{"compound": "cyclo-CH2CH2CH2CHCH adsorbed on the Al/Co-terminated CoAl(110) surface", "method": "detailed balance with unit sticking on rev-vdW-DF2", "remark": "this method missed its lab check on binding energies", "lg(k_des/s⁻¹) at T = 200 °C": 3.4, "lg(k_des/s⁻¹) at T = 300 °C": 5.9, "lg(k_des/s⁻¹) at T = 400 °C": 7.6}
{"compound": "amorphous ZnSnO3 with one added Cu atom", "system": "charge state +2, averaged over cells", "method": "DFT-r2SCAN", "remark": "not checked against measurements; a learned potential made the glass", "overall barrier to travel 10 Å from the most stable position [eV]": 1.72}
{"compound": "gas-phase dissociative electron attachment e⁻ + AlCpCl2 → AlCpCl⁻ (rearranged) + Cl", "method": "CCSD(T)//ωB97X-D3(BJ)", "remark": "not checked against measurements", "thermodynamic energy threshold E_thr at 0 K [eV]": 2.97}
{"compound": "the I2 stacking fault on (0001) in a random hcp Ru0.833Ir0.167 alloy", "system": "without segregation", "method": "PBEsol on r2SCAN geometries", "remark": "the same calculation in r2SCAN missed its lab check", "stacking fault energy [mJ/m²]": 573}
{"compound": "tetragonal (P4mm) PbTiO3(001) sandwiched between short-circuited Rh(001) electrodes", "system": "17 cation planes thick, ending in PbO, fcc Rh strained to fit the film, abrupt single-domain model", "method": "r2SCAN+rVV10", "remark": "this method missed its lab check; includes any change in the interface's bonding", "electron barrier change ΔΦn upon polarization switching (away from the electrode minus toward it) [eV]": 0.23, "change in electron Schottky barrier height on polarization reversal, scaled to a thick film (P away from minus toward the electrode) [eV]": 0.23, "effective electrode screening length (λ_eff) [Å]": 0.011}
{"compound": "BF3 on bare CoSi2(111) terminated by a Si-Co-Si trilayer", "system": "adsorbed without dissociation, 0.91/nm²", "method": "r2SCAN+rVV10", "remark": "not checked against measurements; at best metastable, as a reacted form is lower in r2SCAN+rVV10", "E_ads (negative for stable adsorption) [eV]": -0.25}
{"compound": "bare Ru(0001) versus amorphous Si3N4 with 4.3 NH2 and 4.3 NH per nm²", "system": "initial uptake of bis(2,4-dimethylpentadienyl)ruthenium after the inhibitor bis(dimethylamino)dimethylsilane (100 Pa; a layer with a one-molecule gap in each cell wherever it stays), precursor at 10 Pa", "method": "transition-state theory on rev-vdW-DF2//r2SCAN+rVV10 (no better than guessing on published processes)", "remark": "this method missed its lab check on sticking probabilities; first steps on ideal surfaces, not a film's selectivity; one patch of a glass that a learned potential made; the slab has a lower form; this approach missed its lab check on selectivity; uptake on Ru(0001) may be too high", "lg of the substrate-to-substrate uptake rate ratio, Ru(0001) divided by Si3N4, T = 150 °C": 13.0, "lg of the substrate-to-substrate uptake rate ratio, Ru(0001) divided by Si3N4, T = 250 °C": 10.2, "lg of the substrate-to-substrate uptake rate ratio, Ru(0001) divided by Si3N4, T = 350 °C": 8.7}
{"compound": "HI* + * → H* + I* on Mo(321), with * a surface site", "method": "harmonic transition-state theory on rev-vdW-DF2", "remark": "this method missed its lab check on barriers; the saddle is mainly another motion than the bond's breaking", "log10 of the forward rate constant in s⁻¹ at 200 °C": 11.1, "log10 of the forward rate constant in s⁻¹ at 300 °C": 11.3, "log10 of the forward rate constant in s⁻¹ at 400 °C": 11.4, "log10 of the reverse rate coefficient in s⁻¹ per surface site at 300 °C, for unit coverages of the reacting species": -9.9, "log10 of the reaction probability per incident gas molecule at 300 °C": 0.0}
{"compound": "c-BN", "system": "V_N-V_B complex, charge -2, atom: N with 3 B at 1.46 to 1.47 Å, 1.7 Å from the defect", "method": "PBEsol ΔSCF on r2SCAN geometries", "remark": "such values missed their lab check", "binding-energy shift of the N 1s photoemission peak from its position in the defect-free material [eV]": -3.63}
{"compound": "SiO2(101) (α-cristobalite, single SiOH: 4.9 nm⁻²)", "system": "Ga atom (bonded to 3 N, and to O of the surface) of intact adsorbed Ga(NMe2)3, 0.61 nm⁻² coverage", "method": "HSE06 ΔSCF on r2SCAN+rVV10 geometries", "remark": "not checked against measurements; at best metastable, as a reacted form is lower", "core-level Ga 2p3/2 binding-energy shift (relative to Ga bonded to 3 N in gaseous Ga(NMe2)3) [eV]": 0.56}
{"compound": "pristine (100) surface of TiN", "system": "reaction HfCp(NMe2)3 → Hf(C5H5)(NMe2)2* + NMe2* (HfCp(NMe2)3 = (cyclopentadienyl)tris(dimethylamido)hafnium), 1.16 nm² surface unit cell", "method": "r2SCAN+rVV10", "remark": "crowded by its periodic images", "atoms-in-molecules (AIM) charge of the reacting Ti atom at the transition state [e]": 1.86, "atoms-in-molecules (AIM) charge of the reacting Hf atom at the transition state [e]": 2.08}
{"compound": "amorphous In-Ga-Zn oxide (In:Ga:Zn = 4:2:3)", "system": "Zn atom (bonded to 4 O; 2.54 Å from the defect) at interstitial H (charge -1; as a hydroxyl; nearest metals Zn at 2.5 Å, In at 2.7 Å, In at 2.7 Å, In at 2.9 Å and Ga at 3.1 Å)", "method": "HSE06 on r2SCAN geometries", "remark": "such values missed their lab check; a learned potential made the glass; it may ionize in a larger cell; metals trap two of the electrons, and in HSE06 such forms are almost never as stable as charge +1", "⁶⁷Zn quadrupole coupling constant (C_Q) [MHz]": -21.9}
{"compound": "reaction [Zn(NH3)2(H2O)4]²⁺ ⇌ [Zn(NH3)2(OH)(H2O)2]⁺ + H2O + H⁺ in aqueous solution", "method": "ωB97M-V/SMD//B3LYP-D4 with 12 explicit outer waters", "remark": "this method missed its lab check; the method's mean absolute error on like measurements is 1.6 log units", "acid dissociation exponent at 25 °C": 8.9, "ΔrG° at 25 °C [kJ mol⁻¹]": 50.8}
{"compound": "asymmetric 52.2° grain boundary (3 -4 0)/(2 -11 10) (Σ75) in bcc W", "method": "PBEsol + Landauer transport", "remark": "the same calculation in r2SCAN missed its lab check", "Sharvin-corrected specific resistance [fΩ m²]": 1.47, "average reflection probability R for electrons incident from the (3 -4 0) grain [%]": 56.6, "average reflection probability R for electrons incident from the (2 -11 10) grain [%]": 57.1, "conductance per area from the Landauer formula [×10¹⁵ S/m²]": 0.3856}
{"compound": "amorphous In-Ga-Zn-O (In:Ga:Zn = 1:4:1)", "system": "O atom (neighbours Ga at 1.87 Å (which has 4 O), In at 2.11 Å (3 O), In at 2.17 Å (5 O); 3.24 Å from the defect) at an O vacancy (charge +1; the missing O was bonded to 1 In and 2 Ga; nearest metals In at 1.6 Å, Ga at 2.6 Å, Ga at 3.1 Å, Zn at 3.3 Å and Ga at 3.4 Å)", "method": "HSE06 on r2SCAN geometries", "remark": "a learned potential made the glass; this form is never the stable one in HSE06", "local s spin magnetization inside the PAW sphere [electrons]": 0.007, "l = 1 projected spin population in the atom's PAW augmentation sphere [electrons]": 0.041}
{"compound": "Ta(CH3CH(CH2)CH3)I4 adsorbate on the Al-terminated Al3Ta(110) slab", "method": "r2SCAN+rVV10//rev-vdW-DF2", "remark": "the same calculation in rev-vdW-DF2 missed its lab check; some starts fell apart, so it may be short-lived", "formation energy (reference phases: Ta(s), CH4(g), HI(g), H2(g)) [eV]": -2.33}
{"compound": "CH2CH(C)O on the (211) surface of rhodium", "method": "optB88-vdW//rev-vdW-DF2", "remark": "the same calculation in rev-vdW-DF2 missed its lab check", "formation energy E_f with respect to gaseous CH4, H2O and H2 [eV]": 3.08}
{"compound": "wurtzite-type AlN with boron substituted on 4.17% of the cation sites", "system": "uniform switching path through layered-hexagonal, (0001) film, ε_biax = +1%, one quasirandom Al46B2N48 cell", "method": "r2SCAN+rVV10", "remark": "not checked against measurements", "barrier height for polarization switching [meV per formula unit]": 358.2, "ΔE(reversed − initial), same dopant site occupancy [meV per formula unit]": 0.0}
{"compound": "HfO2", "space_group": "Pca21", "system": "S_O, Wyckoff site 4a, neighbours Hf: 3, O: 1, mean distance 2.21 Å, each chemical potential equal to the energy per atom of the pure element", "method": "r2SCAN with HSE06 band edges", "remark": "not checked against measurements", "formation energy with the Fermi level at midgap [eV]": 5.24, "preferred defect charge q with the electron chemical potential at mid-gap [e]": 0.00}
{"compound": "amorphous In-Ga-Zn-O (In:Ga:Zn = 1:3:2)", "system": "O atom (bonded to 1 In, 1 Ga and 1 Zn; to 1 In, 1 Ga and 2 Zn without the defect; 2.54 Å from the defect) at an O vacancy (charge 0; the missing O was bonded to 1 In, 1 Ga and 2 Zn; nearest metals Ga at 1.4 Å, Zn at 1.4 Å, In at 2.5 Å, Zn at 2.7 Å and Zn at 3.4 Å)", "method": "DFT-r2SCAN", "remark": "not checked against measurements; a learned potential made the glass; with the core hole its sign may differ", "O 1s XPS binding energy shift (initial-state approximation) referenced to the mean of all O sites in the defect-free film [eV]": 0.04, "O 1s binding energy shift in the initial-state approximation, relative to the same atom without the defect [eV]": 0.08}
{"compound": "Ti2N", "space_group": "P42/mnm", "system": "interstitial O, most stable site, O next to 6 Ti and 2 N, O taken from O2 gas", "method": "RPBE on rescaled r2SCAN geometries", "remark": "not checked against measurements", "solution energy without ZPE correction [eV]": -3.47, "energy of solution corrected for zero-point vibrations using r2SCAN frequencies [eV]": -3.44}
{"compound": "Ir", "space_group": "Fm-3m", "system": "Ir_i, iridium split-interstitial pair centered on an iridium lattice site, approx. ⟨100⟩-oriented", "method": "RPBE", "remark": "not checked against measurements", "defect formation energy [eV]": 7.98}
{"compound": "clean GaN(0001)-(2×2) with Ga adatoms", "system": "reaction N2H4(g) → NH2* + NH2* (dissociative adsorption; NH2 goes to the Ga rest atom and NH2 to the Ga adatom) at an adatom and the nearest rest atom (bare Ga and bare Ga), surface cell area 1.05 nm²", "method": "r2SCAN+rVV10", "ZPE contribution to the surface reaction barrier Ea, referenced to the adsorbed reactant [eV]": -0.11, "ZPE correction to the transition state energy, referenced to the separated reactants [eV]": -0.02, "ΔZPE_ads before reaction [eV]": 0.09, "ZPE(product) − ZPE(separated reactants) [eV]": -0.03}
{"compound": "W2C", "space_group": "P-31m", "system": "Ag_W, rich conditions defined by equilibrium with the elemental solids or by vacancy formation energies falling to zero, other intermetallic or compound phases disregarded", "method": "PBEsol on r2SCAN geometries", "remark": "not checked against measurements", "defect formation energy of dissolved Ag, W-rich chemical potentials, bulk Ag reference [eV]": 2.50, "defect formation energy of dissolved Ag, C-rich chemical potentials, bulk Ag reference [eV]": 2.39}
{"compound": "reaction Al(dmap)Cl* → AlCl* + dmap* on Al/Ni-terminated NiAl(110)", "system": "dmap: 1-dimethylamino-2-propoxide", "method": "harmonic transition-state theory on r2SCAN+rVV10//rev-vdW-DF2", "remark": "the same calculation in rev-vdW-DF2 missed its lab check on barriers; DFT didn't follow the whole path", "log10 of the forward rate constant in s⁻¹ at 200 °C": -1.2, "log10 of the forward rate constant in s⁻¹ at 300 °C": 1.3, "log10 of the forward rate constant in s⁻¹ at 400 °C": 3.1, "log10 of the reverse rate coefficient in s⁻¹ per surface site at 300 °C, for unit coverages of the reacting species": 9.9}
{"compound": "gas-phase dissociative electron attachment e⁻ + MoCl3(NCMe) → MoCl3⁻ + MeCN", "system": "NCMe: acetonitrile", "method": "PBE0-D3(BJ)//ωB97X-D3(BJ)", "remark": "not checked against measurements", "thermodynamic energy threshold E_thr at 0 K [eV]": -1.58}
{"compound": "bare Ru(0001)", "system": "C atom (in C14H16Ru; bonded to 2 H and 2 C; one of 2 alike) of reacted Ru(EtCp)2 (split into C14H16Ru (on Ru) and 2 × H (on Ru)), coverage 0.99 per nm²", "method": "r2SCAN ΔSCF on r2SCAN+rVV10 geometries", "remark": "not checked against measurements; other products may be lower", "initial-state part of the C 1s shift (relative to C bonded to 2 H and 2 C in gaseous Ru(EtCp)2, after adding the adsorbate-free surface's work function) [eV]": 1.67}
{"compound": "polar orthorhombic Hf0.5Zr0.5O2 (space group 29) with cation-site Pb at 6.25% and compensating O vacancies on 3.12% of the O sublattice", "system": "zero stress, single Hf15Zr15Pb2O62 SQS, single domain, axis 1 ∥ long axis, axis 3 ∥ P (fluorite reference)", "method": "DFT-HSE06", "remark": "not checked against measurements", "piezoelectric tensor element e33 [C/m2]": -1.15, "piezoelectric tensor element e31 [C/m2]": -1.88, "piezoelectric tensor element e32 [C/m2]": -1.69, "piezoelectric tensor element e15 [C/m2]": -0.32, "piezoelectric tensor element e24 [C/m2]": 0.53}
{"compound": "gaseous MnBr2", "system": "name: manganese dibromide", "method": "binary-encounter-Bethe (BEB) theory on Hartree-Fock orbitals with an ωB97M-V threshold", "remark": "not checked against measurements; its ionization threshold is unsure; Hartree-Fock's electronic state may differ from DFT's", "electron-impact total ionization cross section (TICS) at 100 eV [Å²]": 10.5, "electron-impact total ionization cross section (TICS) at 200 eV [Å²]": 8.08, "electron-impact total ionization cross section (TICS) at 500 eV [Å²]": 4.72, "electron-impact total ionization cross section (TICS) at 1000 eV [Å²]": 2.87}
{"compound": "aqueous oxidation of the Si-Si bond of SiF-Si under the dimer of a nine-atom cage cut from Si(100) and capped with H (a cluster model of silicon) by peracetic acid", "system": "explicit solvation by 3 extra waters, 1 molar etchant, oxidation in more than one elementary step", "method": "ωB97M-V/SMD//B3LYP-D4", "remark": "this method missed its lab check", "free energy of activation ΔG_act (25 °C, max. rise from reactants or any prior minimum) [kJ mol⁻¹]": 74.1, "log10 of the Eyring rate constant per bond (s⁻¹) at 25 °C and 1 M etchant": -0.2, "per-bond log_10(k_TST/L mol⁻¹ s⁻¹) at 25 °C in the dilute limit": -0.2}
{"compound": "H-containing amorphous SiBCN (8 at.% H, simulated as Si28B24N54C8H10)", "system": "one N2 molecule, in the limiting constriction of one cell, whose centre lies 1.69 Å from the nearest atom of the undistorted network, shortest contact 1.77 Å for N···H", "method": "transition-state theory on r2SCAN+rVV10", "remark": "not checked against measurements; the glass is a bond-switching model; for the intact gas, which may also react with the glass; what the saddle joins is unconfirmed; the top is approximate, as no saddle converged; uncertain by an order of magnitude or more; a real film may be far more permeable", "log10(P in mol/m/s/Pa) for the given cell, dilute-gas regime, 25 °C": -27.2, "log10(P in mol/m/s/Pa) for the given cell, dilute-gas regime, 200 °C": -22.8, "log10(P in mol/m/s/Pa) for the given cell, dilute-gas regime, 400 °C": -20.4}
{"compound": "amorphous GaZnO_x (Ga/Zn = 1/5)", "system": "Zn atom (bonded to 4 O at 1.90 to 2.02 Å), defect-free quenched configuration #2", "method": "LAK on r2SCAN geometries", "remark": "such values missed their lab check; a learned potential made the glass", "⁶⁷Zn quadrupole coupling constant (C_Q) [MHz]": -13.4}